## palladium gallium germanide (Pd8GaGe2) (Immm), (001) surface plane, 17.4 Å film
DFT-PBEsol results
work function: 4.95 eV

## Pt-Au compound Pt4Au5 (I4/mmm)
SevenNet-l3i5 (machine-learned potential) results
remark: without LO-TO splitting
highest-frequency Γ mode without LO–TO splitting: 119 cm-1

## RbFeS2O8 (P-3), neutral Fe-on-S antisite, 36-atom cell
r2SCAN+rVV10 results
remark: not the ground state
total spin magnetic moment of the cell: 17 μB
highest spin magnetic moment among all atomic sites: 4.057 μB

## Cs4Cu2SbBi (Amm2), Zn atom occupying a Cu lattice site, 25% Zn
DFT (r2SCAN) results
total spin magnetic moment of the cell: 0.989 μB
highest spin magnetic moment among all atomic sites: 0.094 μB

## Zr-Au-Cu compound ZrAuCu (I4mm), (100) surface plane, 6.8 Å film
DFT (r2SCAN) results
work function: 3.78 eV

## Hf2Nb2Zn (I4/mmm), (101) surface, 9.8 Å film
DFT-PBEsol results
surface energy γ: 2.42 J/m²

## Pt-Cu compound Pt2Cu (I4/mmm), (001) surface plane, 22.3 Å film
DFT (r2SCAN) results
surface energy γ: 1.98 J/m²

## In4AlGaP2Bi4 (C222)
SevenNet-l3i5 (machine-learned potential) results
transverse acoustic velocity vT in polycrystalline form: 1.494 km s⁻¹
ΘD (elastic): 155.6 K